{"compound": "monoclinic TaNb2PO10", "space_group": "#8", "system": "under 8 GPa pressure", "method": "r2SCAN0", "calculated bandgap [eV]": 4.85}
{"compound": "trigonal KAg3CdC6N6", "space_group": "#149", "system": "(0001) plane strained biaxially by +0.5%", "method": "HSE06 hybrid DFT", "calculated bandgap [eV]": 3.51}
{"compound": "orthorhombic Sc2SnSb", "space_group": "#63", "method": "MACE-MPA-0 (machine-learned potential)", "bulk modulus K [GPa]": 67}
{"compound": "monoclinic PbZnSn2SeS3", "space_group": "#8", "method": "HSE06 hybrid DFT", "calculated bandgap [eV]": 0.36}